Calculated properties

H-type lanthanum pyrosilicate, (010) surface, outermost layer half a plane of O, subsurface O, from the bulk band edges by HSE06 -> electron affinity 1.5 eV
La2MgIrO6 [P2_1/c, no. 14], (11-3) surface, outermost layer O, subsurface 3 O, from the bulk band edges by r²SCAN -> electron affinity 4.5 eV